| Compound | Space group | Theory | Result |
|---|---|---|---|
| tetragonal Al8 Cu4 Er1 | I4/mmm, tetragonal | r2SCAN meta-GGA | copper electric field gradient (Vzz) -2.13 ×10²¹ V/m²; EFG asymmetry parameter η at the Cu site 0.58; magnitude of CQ(Cu) 11.3 MHz; position of the highest-frequency peak in the copper NQR spectrum 5.97 MHz |
| monoclinic Ag1 Li1 Pu2 Se4 | P2/m, monoclinic | r2SCAN meta-GGA | lithium electric field gradient (Vzz) 0.021 ×10²¹ V/m²; EFG asymmetry parameter η at the Li site 0.29; magnitude of CQ(Li) 0.021 MHz; position of the highest-frequency peak in the lithium NQR spectrum 0.011 MHz; silver electric field gradient (Vzz) 0.95 ×10²¹ V/m²; EFG asymmetry parameter η at the Ag site 0.24 |
| rhombohedral Ac3 K3 S8 Sn1 | R-3m, rhombohedral | r2SCAN+rVV10 | potassium electric field gradient (Vzz) -1.57 ×10²¹ V/m²; EFG asymmetry parameter η at the K site 0.38; magnitude of CQ(K) 2.28 MHz; position of the highest-frequency peak in the potassium NQR spectrum 1.17 MHz; actinium electric field gradient (Vzz) 27.0 ×10²¹ V/m²; EFG asymmetry parameter η at the Ac site 0.35 |
| LaRhCuZn | R3m | r2SCAN meta-GGA | copper electric field gradient (Vzz) 5.91 ×10²¹ V/m²; EFG asymmetry parameter η at the Cu site 0.00; magnitude of CQ(Cu) 31.4 MHz; position of the highest-frequency peak in the copper NQR spectrum 15.7 MHz; zinc electric field gradient (Vzz) 8.22 ×10²¹ V/m²; EFG asymmetry parameter η at the Zn site 0.00 |
| monoclinic C18H26N2Se2Sn | C2, monoclinic | r2SCAN+rVV10 | nitrogen electric field gradient (Vzz) -7.77 ×10²¹ V/m²; EFG asymmetry parameter η at the N site 0.04; magnitude of CQ(N) 3.84 MHz; position of the highest-frequency peak in the nitrogen NQR spectrum 2.91 MHz; tin electric field gradient (Vzz) -33.6 ×10²¹ V/m²; EFG asymmetry parameter η at the Sn site 0.44 |
| Zr5Zn4Si4 | I4/m | r2SCAN meta-GGA | zinc electric field gradient (Vzz) -2.22 ×10²¹ V/m²; EFG asymmetry parameter η at the Zn site 0.98; magnitude of CQ(Zn) 6.55 MHz; position of the highest-frequency peak in the zinc NQR spectrum 1.74 MHz; silicon electric field gradient (Vzz) 1.89 ×10²¹ V/m²; EFG asymmetry parameter η at the Si site 0.75 |
| monoclinic Ca2MgSi2O7 (dicalcium magnesium disilicate) | P21/c, monoclinic | r2SCAN meta-GGA | magnesium electric field gradient (Vzz) -2.34 ×10²¹ V/m²; EFG asymmetry parameter η at the Mg site 0.08; magnitude of CQ(Mg) 11.3 MHz; position of the highest-frequency peak in the magnesium NQR spectrum 3.38 MHz |
| rhombohedral Ge2 I6 Pb1 | R-3m, rhombohedral | r2SCAN+rVV10 | lead electric field gradient (Vzz) -1.38 ×10²¹ V/m²; EFG asymmetry parameter η at the Pb site 0.00; germanium electric field gradient (Vzz) 0.44 ×10²¹ V/m²; EFG asymmetry parameter η at the Ge site 0.00; magnitude of CQ(Ge) 2.11 MHz; position of the highest-frequency peak in the germanium NQR spectrum 0.351 MHz |